Calculated properties

Calculations on BaRhCu2 (R3m) with r2SCAN yield a resistivity times mean free path, ρλ (in the basal plane) of 11.58 10⁻¹⁶ Ω m² and a resistivity times mean free path, ρλ (along c) of 57.93 10⁻¹⁶ Ω m².
With r2SCAN, we obtain for L11 PdAg (R-3m) a resistivity times mean free path, ρλ (in the basal plane) of 8.224 10⁻¹⁶ Ω m² and a resistivity times mean free path, ρλ (along c) of 13.60 10⁻¹⁶ Ω m².
With r2SCAN, we obtain for AuCuZn (P3m1) a resistivity times mean free path, ρλ (in the basal plane) of 8.348 10⁻¹⁶ Ω m² and a resistivity times mean free path, ρλ (along c) of 8.681 10⁻¹⁶ Ω m².
With r2SCAN, we obtain for NbRu3 (I4/mmm) a resistivity times mean free path, ρλ (in the basal plane) of 5.843 10⁻¹⁶ Ω m² and a resistivity times mean free path, ρλ (along c) of 5.404 10⁻¹⁶ Ω m².